{"compound": "(110) BiAu surface", "space_group": "#225", "system": "10.3 Å film", "method": "GGA-PBEsol", "N(E) within ~0.2 eV of EF [states/eV per atom]": 0.622}